Simulation summary

With r²SCAN, we obtain for Ni$_{2}$Pt in No. 38 a density of 14.05 g/cm³, an energy above competing phases of 103 meV/atom, a cohesive energy of 5.00 eV/atom and a states at Fermi level of 1.10 per eV per atom. Calculations on RhCuZn2Sb2 in I-42d with r²SCAN+rVV10 yield a density of 8.20 g/cm³, a cohesive energy of 3.37 eV/atom and a states at Fermi level of 0.376 per eV per atom.